DFT results

Formula & Symmetry & Theory & Mean linear thermal expansion at 300 K in the full quasi-harmonic approximation by r2SCAN+U [10⁻⁶/K] & Share of the positive part of the expansion at 300 K that modes with a negative Grüneisen parameter cancel, by r2SCAN+U [%] & Lowest thermal expansion in any direction at 300 K by r2SCAN+U [10⁻⁶/K] & Highest thermal expansion in any direction at 300 K by r2SCAN+U [10⁻⁶/K] \\
\hline
BaCuO$_2$ (barium copper oxide) & P4$_2$/mmc & r2SCAN+U & 12.3 & 0.00 & 11.1 & 11.9 \\